defect chalcopyrite zinc thiogallate, +2% (001) biaxial strain, out-of-plane dimension fixed by PBE => calculated min. direct gap 2.137 eV
ZrMo3N4 (P2/m) by MACE-MPA-0 (machine-learned potential) (remark: without LO-TO splitting) => ω$_{max}$(Γ) 586 cm⁻¹